ligand-exchange intermediate for NbF5(g) + BH3(g) → NbHF4(g) + BH2F(g), singlet spin state, old bonds retained alongside the new by ωB97M-V//ωB97X-D3(BJ) (remark: not checked against measurements) -> ΔH_298 with respect to the isolated reactants -53.8 kJ/mol
wet-etch reaction in which aqueous HF2⁻ breaks the Si-Si bond of silicon modeled as a SiH2(OH)-SiH2OH cluster, associative pathway, 3 additional explicit waters, etchant concentration 1 mol/L by ωB97M-V/C-PCM//B3LYP-D4 (remark: this method missed its lab check; the change with temperature is unreliable) -> log10 of the per-bond transition state theory rate in s⁻¹ at 80 °C in 1 M etchant 1.9
clean MgO(100), O atom (bonded to H and C, and to Mg of the surface; donating an H bond to O) of intact adsorbed EtOH, adsorbed at a surface density of 0.71 × 10¹⁴ per cm² by r²SCAN+rVV10 -> length of the O–H bond 0.99 Å, length of the O–C bond 1.43 Å, O–Mg(surf) bond length 2.18 Å, H···O distance of the donated hydrogen bond 1.76 Å, height above the topmost non-hydrogen atom of the adsorbate-free surface 2.1 Å
clean rutile TiO2(110) surface, etch step Cl2(g) → Cl (on 1 O) + Cl (on 1 Ti) (Cl2 breaking its Cl-Cl bond), simulation cell with a 1.15 nm² cross-section parallel to the surface by HSE06-D3(BJ)//r²SCAN+rVV10 (remark: not checked against measurements; sensitive to the slab's thickness) -> reactant adsorption energy before reaction (negative means binding) -0.60 eV, reaction energy ΔEr from the isolated reactants to the product -0.76 eV